First-principles data

## TaWGe<sub>2</sub>Si<sub>2</sub> (space group Cm)
DFT-LDA results
remark: doubtful: it includes the strain energy of another functional's geometry
mixing enthalpy with respect to Cm WGeSi and Cm TaGeSi: -3.458 meV per atom

## TaW3Ge4Si4 (space group Cm)
DFT-LDA results
remark: doubtful: it includes the strain energy of another functional's geometry
mixing enthalpy with respect to Cm WGeSi and Cm TaGeSi: -8.587 meV per atom